Simulation summary

crystal & space group & system & theory & remark & result \\
\hline
GaIr$_{2}$Ti & P4/mmm, #123 & Al$_{Ga}$, 1 in every 8 substituted & HSE03 & - & density of states within about 0.4 eV of the Fermi energy 0.320 states/eV per atom \\
PbPdYb & P$\bar{6}$2m, #189 & Au$_{Pd}$ (next to 3 Pb and 6 Yb), with 11.1% gold & r²SCAN & doubtful: the average over energy may be far from the value at the Fermi level itself, and can even change the other way & density of states within about 0.4 eV of the Fermi energy 4.308 states/eV per atom \\
NNi$_{2}$Si$_{2}$Sr & I4/mmm, #139 & Ba$_{Sr}$, 1 in every 5 substituted & HSE06 & - & density of states within about 0.4 eV of the Fermi energy 0.257 states/eV per atom \\
RuCu3Al6 & P3m1 & neutral Cu interstitial, 40-atom cell & HSE06 & - & density of states within about 0.4 eV of the Fermi energy 0.162 states/eV per atom \\
Al$_{4}$Ge$_{2}$La$_{2}$Rh & C2/m, #12 & - & r2SCAN+SOC & - & density of states within about 0.4 eV of the Fermi energy 0.401 states/eV per atom \\
BPd$_{3}$ & Pnma, #62 & - & HSE03 & - & density of states within about 0.4 eV of the Fermi energy 0.291 states/eV per atom \\
CaLa$_{3}$O$_{12}$Ti$_{4}$ & Pm, #6 & V$_{O}^{0}$ (site 6 of 8), 40 atoms per supercell & TASK & - & density of states within about 0.4 eV of the Fermi energy 0.404 states/eV per atom \\
GaLa$_{2}$NY & P4/mmm, #123 & V$_{Y}^{0}$, 30 atoms per supercell & AM05 & - & density of states within about 0.4 eV of the Fermi energy 0.573 states/eV per atom \\
Ni$_{2}$PdSn & P4/mmm, #123 & Cd$_{Pd}$, 1 in every 8 substituted & HSE06 & doubtful: the average over energy may be far from the value at the Fermi level itself, and can even change the other way & density of states within about 0.4 eV of the Fermi energy 0.256 states/eV per atom \\
D03 AlCu$_{3}$ & - & Pt$_{Al}$, 1 in every 8 substituted & HISS & - & density of states within about 0.4 eV of the Fermi energy 0.195 states/eV per atom \\
Sn14SiC & I-42m & - & LDA & - & density of states within about 0.4 eV of the Fermi energy 0.202 states/eV per atom \\
AlO$_{4}$W & Cmmm, #65 & Si$_{O}$ (next to 1 Al and 2 W), with 6.25% silicon & PBEsol & doubtful: the average over energy may be far from the value at the Fermi level itself, and can even change the other way & density of states within about 0.4 eV of the Fermi energy 0.178 states/eV per atom \\
MoTa$_{2}$W$_{5}$ & Pbam, #55 & - & optB88-vdW & - & density of states within about 0.4 eV of the Fermi energy 0.431 states/eV per atom \\
AgCa$_{2}$Cu$_{3}$Sn$_{4}$ & P$\bar{4}$m2, #115 & - & PBEsol & - & density of states within about 0.4 eV of the Fermi energy 0.385 states/eV per atom \\
MoNb$_{2}$V & F$\bar{4}$3m, #216 & v$_{V}^{0}$, 32 atoms per supercell & mBEEF & - & density of states within about 0.4 eV of the Fermi energy 1.077 states/eV per atom \\
Ni$_{2}$Si$_{2}$Yb & I4/mmm, #139 & - & BEEF-vdW & - & density of states within about 0.4 eV of the Fermi energy 0.615 states/eV per atom \\
Mg$_{2}$Pb & Fm$\bar{3}$m, #225 & Au$_{Mg}$, 1 in every 16 substituted & PBEsol & - & density of states within about 0.4 eV of the Fermi energy 0.187 states/eV per atom \\
HfNi$_{9}$Si$_{2}$ & P4/mmm, #123 & - & PBEsol & - & density of states within about 0.4 eV of the Fermi energy 0.577 states/eV per atom \\
B$_{2}$Ir$_{3}$Tb & P6/mmm, #191 & Ga$_{B}$, 1 in every 12 substituted & PBEsol & - & density of states within about 0.4 eV of the Fermi energy 1.276 states/eV per atom; spin polarization P close to the Fermi level -71.18 %; total magnetization of the cell 36.21 μB; maximum atom-resolved spin moment 5.915 μB \\
C$_{4}$Ge$_{4}$PbSi$_{6}$Sn & Amm2, #38 & - & r²SCAN & - & density of states within about 0.4 eV of the Fermi energy 0.228 states/eV per atom; enthalpy of mixing ΔH$_{mix}$ from the Fmm2 end members SnSi$_{3}$C$_{2}$Ge$_{2}$ and PbSi$_{3}$C$_{2}$Ge$_{2}$ 0.725 meV atom⁻¹ \\
Sc5GeTe5 & C2/m & - & LDA & - & density of states within about 0.4 eV of the Fermi energy 0.332 states/eV per atom \\
Au$_{2}$CoCu$_{3}$Sn$_{6}$ & P3m1, #156 & - & HSE12 & - & density of states within about 0.4 eV of the Fermi energy 0.322 states/eV per atom \\
SnGe5 & P-3m1 & - & LDA & doubtful & density of states within about 0.4 eV of the Fermi energy 0.124 states/eV per atom \\
HfOZr$_{3}$ & R$\bar{3}$m, #166 & Se$_{O}$, 1 in every 7 substituted & HSE06 & - & density of states within about 0.4 eV of the Fermi energy 0.527 states/eV per atom \\